DFT results

compound; case; functional; remark; ΔE_seg for the lowest-energy segregation site, bulk Ir interstitial reference (negative = attractive) [eV]
B at the Ir(111)/TiN(001) coincidence interface; Γ = 1/1.02 atoms/nm², 16:11 interface supercell, twisted by 4.3°, TiN lattice strained 3.6% and 0.3%; RPBE; "not checked against measurements; an idealized interface, with no sites tried inside the TiN"; -2.30